* As4Te4SeS in P2/m, No. 10: LDA lowest q = 0 optical phonon frequency ν_opt (minus sign if imaginary) 54.18 cm⁻¹
* phosphorus in R-3m, No. 166, under 6 GPa pressure: LDA lowest q = 0 optical phonon frequency ν_opt (minus sign if imaginary) 103.2 cm⁻¹
* SiGe in R-3m, No. 166, +2% (11-20) biaxial strain: PET-OMat-S (machine-learned potential) lowest q = 0 optical phonon frequency ν_opt (minus sign if imaginary) 55.28 cm⁻¹
* HfPd2Al in P63/mmc, No. 194: PET-MAD-S 1.6 (machine-learned potential) lowest q = 0 optical phonon frequency ν_opt (minus sign if imaginary) 80.51 cm⁻¹
* Rh4Bi4Se3S in R3, -0.8% uniaxial strain along [11-20]: PBEsol lowest q = 0 optical phonon frequency ν_opt (minus sign if imaginary) 75.46 cm⁻¹
* PtAg2Cu4 in I4/mmm: EAM (force field) (remark: doubtful: it relaxed to a cell whose proportions differ from the given one's by over 8%) lowest q = 0 optical phonon frequency ν_opt (minus sign if imaginary) -71.76 cm⁻¹
* SrBi2O4 in C2/m, No. 12, -1.5% (100) biaxial strain: rVV10 lowest q = 0 optical phonon frequency ν_opt (minus sign if imaginary) 38.10 cm⁻¹
* Cr4NiGaS8 in F-43m, No. 216: r²SCAN (remark: doubtful: the run may have ended in a false, metastable or unconverged electronic or spin state) lowest q = 0 optical phonon frequency ν_opt (minus sign if imaginary) -404.2 cm⁻¹